Calculated properties

formula	case	functional	remark	log10 of the uptake rate on TiN(100) over that on SiO₂ at 250 °C
pristine TiN(100) against an amorphous SiO₂ surface carrying 4.1 OH groups per nm²	initial uptake of MoOF4 after the inhibitor (dimethylamino)trimethylsilane (100 Pa; a full layer wherever it stays), precursor at 10 Pa	transition-state theory on optB88-vdW//r2SCAN+rVV10 (no better than guessing on published processes)	r2SCAN+rVV10 missed its lab check on sticking probabilities; first steps on ideal surfaces, not a film's selectivity; one patch of a glass that a learned potential made; the slab has a lower form; this approach missed its lab check on selectivity	11.5